## cubic cadmium selenide (space group F-43m), -1.5% uniaxial strain along [111]
PBEsol on HSE06 bands with spin–orbit coupling results
electron mobility at 300 K (mean over directions): 772.8 cm²/(V s)
electron mobility at 300 K (along the stress): 767.4 cm²/(V s)
electron mobility at 300 K (across the stress, on average): 775.5 cm²/(V s)
hole mobility at 300 K (mean over directions): 56.70 cm²/(V s)
hole mobility at 300 K (along the stress): 91.90 cm²/(V s)
hole mobility at 300 K (across the stress, on average): 39.10 cm²/(V s)
experimental value: unstrained CdSe (zincblende, F-43m): hole mobility 10 cm²/(V s) (intrinsic); unstrained CdSe (β, F-43m): electron mobility 500 cm²/(V s) (single crystal, 300 K, largest measured, nearly pure)

## MoTaN<sub>2</sub> (space group P-6)
r²SCAN results
phonon-limited resistivity at 300 K: 78 μΩ cm